Simulation summary

diffusion of the N vacancy along the (11-21) twin boundary in WC-type TaN; PBEsol (remark: not checked against measurements); defect segregation energy with respect to bulk TaN (negative = bound): -1.53 eV